We ran Boltzmann equation in r2SCAN+U, with Mg's mass set to 58.7 on MgNiPt2O6 (R3) (temperature: 300, mass of: Mg, mass: 58.7) and found that its mean width of the phonons, as a share of their frequency, at 300 K by the Boltzmann equation in r2SCAN+U, with one element's mass changed is 0.88 %, its share of the lattice thermal conductivity that is tunnelling between modes at 300 K by the Boltzmann equation in r2SCAN+U, with one element's mass changed is 0.81 %, its share of the heat-carrying phonons' scattering that is by four-phonon collisions at 300 K by the Boltzmann equation in r2SCAN+U, with one element's mass changed is 4.4 % and its free path beyond which half of the heat is carried at 300 K by the Boltzmann equation in r2SCAN+U, with one element's mass changed is 103.7 nm.

We ran Boltzmann equation in r2SCAN+U, with Zn's mass set to 24.3 on AgPb2Zn2V3O12 (I4_1/acd, no. 142) (temperature: 300, mass of: Zn, mass: 24.3) and found that its mean width of the phonons, as a share of their frequency, at 300 K by the Boltzmann equation in r2SCAN+U, with one element's mass changed is 6.60 %, its share of the lattice thermal conductivity that is tunnelling between modes at 300 K by the Boltzmann equation in r2SCAN+U, with one element's mass changed is 66.74 %, its share of the heat-carrying phonons' scattering that is by four-phonon collisions at 300 K by the Boltzmann equation in r2SCAN+U, with one element's mass changed is 15.0 % and its free path beyond which half of the heat is carried at 300 K by the Boltzmann equation in r2SCAN+U, with one element's mass changed is 2.8 nm.

We ran Boltzmann equation in r2SCAN+U, with I's mass set to 300 on Ni3B7O13I (R3c, no. 161) (temperature: 300, mass of: I, mass: 300.0) and found that its mean width of the phonons, as a share of their frequency, at 300 K by the Boltzmann equation in r2SCAN+U, with one element's mass changed is 1.08 %, its share of the lattice thermal conductivity that is tunnelling between modes at 300 K by the Boltzmann equation in r2SCAN+U, with one element's mass changed is 13.54 %, its share of the heat-carrying phonons' scattering that is by four-phonon collisions at 300 K by the Boltzmann equation in r2SCAN+U, with one element's mass changed is 5.5 % and its free path beyond which half of the heat is carried at 300 K by the Boltzmann equation in r2SCAN+U, with one element's mass changed is 13.4 nm.

We ran Boltzmann equation in r2SCAN+U, with O's mass set to 4 on bunsenite (NiO) (temperature: 300, mass of: O, mass: 4.0) and found that its mean width of the phonons, as a share of their frequency, at 300 K by the Boltzmann equation in r2SCAN+U, with one element's mass changed is 1.20 %, its share of the lattice thermal conductivity that is tunnelling between modes at 300 K by the Boltzmann equation in r2SCAN+U, with one element's mass changed is 0.17 %, its share of the heat-carrying phonons' scattering that is by four-phonon collisions at 300 K by the Boltzmann equation in r2SCAN+U, with one element's mass changed is 9.0 % and its free path beyond which half of the heat is carried at 300 K by the Boltzmann equation in r2SCAN+U, with one element's mass changed is 173.2 nm.

When NiAl2O4 (Imma, no. 74) (temperature: 300, mass of: Al, mass: 69.7) is calculated with Boltzmann equation in r2SCAN+U, with Al's mass set to 69.7, the mean width of the phonons, as a share of their frequency, at 300 K by the Boltzmann equation in r2SCAN+U, with one element's mass changed is 0.90 %, the share of the lattice thermal conductivity that is tunnelling between modes at 300 K by the Boltzmann equation in r2SCAN+U, with one element's mass changed is 1.00 %, the share of the heat-carrying phonons' scattering that is by four-phonon collisions at 300 K by the Boltzmann equation in r2SCAN+U, with one element's mass changed is 2.0 % and the free path beyond which half of the heat is carried at 300 K by the Boltzmann equation in r2SCAN+U, with one element's mass changed is 174.3 nm.

We ran Boltzmann equation in r2SCAN+U, with Mn's mass set to 24.3 on Mg2MnF6 (P-31m, no. 162) (temperature: 300, mass of: Mn, mass: 24.3) and found that its mean width of the phonons, as a share of their frequency, at 300 K by the Boltzmann equation in r2SCAN+U, with one element's mass changed is 1.53 %, its share of the lattice thermal conductivity that is tunnelling between modes at 300 K by the Boltzmann equation in r2SCAN+U, with one element's mass changed is 5.60 %, its share of the heat-carrying phonons' scattering that is by four-phonon collisions at 300 K by the Boltzmann equation in r2SCAN+U, with one element's mass changed is 7.2 % and its free path beyond which half of the heat is carried at 300 K by the Boltzmann equation in r2SCAN+U, with one element's mass changed is 13.6 nm.

We ran Boltzmann equation in r2SCAN+U, with Co's mass set to 27 on MgCo2MnO6 (R3) (temperature: 300, mass of: Co, mass: 27.0) and found that its mean width of the phonons, as a share of their frequency, at 300 K by the Boltzmann equation in r2SCAN+U, with one element's mass changed is 0.46 %, its share of the lattice thermal conductivity that is tunnelling between modes at 300 K by the Boltzmann equation in r2SCAN+U, with one element's mass changed is 0.58 %, its share of the heat-carrying phonons' scattering that is by four-phonon collisions at 300 K by the Boltzmann equation in r2SCAN+U, with one element's mass changed is 2.0 % and its free path beyond which half of the heat is carried at 300 K by the Boltzmann equation in r2SCAN+U, with one element's mass changed is 73.6 nm.

We ran Boltzmann equation in r2SCAN+U, with H's mass set to 16 on MoO(OH) (Pmn2_1, no. 31) (temperature: 300, mass of: H, mass: 16.0) and found that its mean width of the phonons, as a share of their frequency, at 300 K by the Boltzmann equation in r2SCAN+U, with one element's mass changed is 1.03 %, its share of the lattice thermal conductivity that is tunnelling between modes at 300 K by the Boltzmann equation in r2SCAN+U, with one element's mass changed is 0.67 %, its share of the heat-carrying phonons' scattering that is by four-phonon collisions at 300 K by the Boltzmann equation in r2SCAN+U, with one element's mass changed is 5.8 % and its free path beyond which half of the heat is carried at 300 K by the Boltzmann equation in r2SCAN+U, with one element's mass changed is 65.9 nm.

We ran Boltzmann equation in r2SCAN+U, with V's mass set to 112.4 on Fe2VF6 (P4_2/mnm, no. 136) (temperature: 300, grain: 50, mass of: V, mass: 112.4) and found that its mean width of the phonons, as a share of their frequency, at 300 K by the Boltzmann equation in r2SCAN+U, with one element's mass changed is 2.18 %, its share of the lattice thermal conductivity that is tunnelling between modes at 300 K by the Boltzmann equation in r2SCAN+U, with one element's mass changed is 5.43 %, its share of the heat-carrying phonons' scattering that is by four-phonon collisions at 300 K by the Boltzmann equation in r2SCAN+U, with one element's mass changed is 11.5 % and its free path beyond which half of the heat is carried at 300 K by the Boltzmann equation in r2SCAN+U, with one element's mass changed is 23.4 nm.

When MgNiO2 (R-3m, no. 166) (temperature: 300, mass of: Mg, mass: 58.7) is calculated with Boltzmann equation in r2SCAN+U, with Mg's mass set to 58.7, the mean width of the phonons, as a share of their frequency, at 300 K by the Boltzmann equation in r2SCAN+U, with one element's mass changed is 1.68 %, the share of the lattice thermal conductivity that is tunnelling between modes at 300 K by the Boltzmann equation in r2SCAN+U, with one element's mass changed is 0.99 %, the share of the heat-carrying phonons' scattering that is by four-phonon collisions at 300 K by the Boltzmann equation in r2SCAN+U, with one element's mass changed is 5.6 % and the free path beyond which half of the heat is carried at 300 K by the Boltzmann equation in r2SCAN+U, with one element's mass changed is 75.2 nm.

We ran Boltzmann equation in r2SCAN+U, with Mg's mass set to 57 on MgNiMnF6 (P4_2nm, no. 102) (temperature: 300, mass of: Mg, mass: 57.0) and found that its mean width of the phonons, as a share of their frequency, at 300 K by the Boltzmann equation in r2SCAN+U, with one element's mass changed is 1.95 %, its share of the lattice thermal conductivity that is tunnelling between modes at 300 K by the Boltzmann equation in r2SCAN+U, with one element's mass changed is 7.19 %, its share of the heat-carrying phonons' scattering that is by four-phonon collisions at 300 K by the Boltzmann equation in r2SCAN+U, with one element's mass changed is 9.3 % and its free path beyond which half of the heat is carried at 300 K by the Boltzmann equation in r2SCAN+U, with one element's mass changed is 19.6 nm.

We ran Boltzmann equation in r2SCAN+U, with Cd's mass set to 24.3 on CdV2O4 (I4_1/a, no. 88) (temperature: 300, mass of: Cd, mass: 24.3) and found that its mean width of the phonons, as a share of their frequency, at 300 K by the Boltzmann equation in r2SCAN+U, with one element's mass changed is 1.31 %, its share of the lattice thermal conductivity that is tunnelling between modes at 300 K by the Boltzmann equation in r2SCAN+U, with one element's mass changed is 2.83 %, its share of the heat-carrying phonons' scattering that is by four-phonon collisions at 300 K by the Boltzmann equation in r2SCAN+U, with one element's mass changed is 3.8 % and its free path beyond which half of the heat is carried at 300 K by the Boltzmann equation in r2SCAN+U, with one element's mass changed is 62.0 nm.

We ran Boltzmann equation in r2SCAN+U, with Al's mass set to 52 on AlCr(BO3)2 (R-3, no. 148) (temperature: 300, grain: 20, mass of: Al, mass: 52.0) and found that its mean width of the phonons, as a share of their frequency, at 300 K by the Boltzmann equation in r2SCAN+U, with one element's mass changed is 0.64 %, its share of the lattice thermal conductivity that is tunnelling between modes at 300 K by the Boltzmann equation in r2SCAN+U, with one element's mass changed is 0.82 %, its share of the heat-carrying phonons' scattering that is by four-phonon collisions at 300 K by the Boltzmann equation in r2SCAN+U, with one element's mass changed is 2.2 % and its free path beyond which half of the heat is carried at 300 K by the Boltzmann equation in r2SCAN+U, with one element's mass changed is 66.9 nm.

We ran Boltzmann equation in r2SCAN+U, with Bi's mass set to 114.8 on mullite-type BiMn2O5 (temperature: 300, mass of: Bi, mass: 114.8) and found that its mean width of the phonons, as a share of their frequency, at 300 K by the Boltzmann equation in r2SCAN+U, with one element's mass changed is 1.48 %, its share of the lattice thermal conductivity that is tunnelling between modes at 300 K by the Boltzmann equation in r2SCAN+U, with one element's mass changed is 8.84 %, its share of the heat-carrying phonons' scattering that is by four-phonon collisions at 300 K by the Boltzmann equation in r2SCAN+U, with one element's mass changed is 5.0 % and its free path beyond which half of the heat is carried at 300 K by the Boltzmann equation in r2SCAN+U, with one element's mass changed is 42.5 nm.

We ran Boltzmann equation in r2SCAN+U, with Pd's mass set to 195 on CuPdO2 (Pmna, no. 53) (temperature: 300, mass of: Pd, mass: 195.0) and found that its mean width of the phonons, as a share of their frequency, at 300 K by the Boltzmann equation in r2SCAN+U, with one element's mass changed is 0.54 %, its share of the lattice thermal conductivity that is tunnelling between modes at 300 K by the Boltzmann equation in r2SCAN+U, with one element's mass changed is 0.20 %, its share of the heat-carrying phonons' scattering that is by four-phonon collisions at 300 K by the Boltzmann equation in r2SCAN+U, with one element's mass changed is 10.3 % and its free path beyond which half of the heat is carried at 300 K by the Boltzmann equation in r2SCAN+U, with one element's mass changed is 190.2 nm.

We ran Boltzmann equation in r2SCAN+U, with Pt's mass set to 55.9 on NaFePtO4 (Pmc2_1, no. 26) (temperature: 300, mass of: Pt, mass: 55.9) and found that its mean width of the phonons, as a share of their frequency, at 300 K by the Boltzmann equation in r2SCAN+U, with one element's mass changed is 1.30 %, its share of the lattice thermal conductivity that is tunnelling between modes at 300 K by the Boltzmann equation in r2SCAN+U, with one element's mass changed is 5.03 %, its share of the heat-carrying phonons' scattering that is by four-phonon collisions at 300 K by the Boltzmann equation in r2SCAN+U, with one element's mass changed is 8.3 % and its free path beyond which half of the heat is carried at 300 K by the Boltzmann equation in r2SCAN+U, with one element's mass changed is 30.3 nm.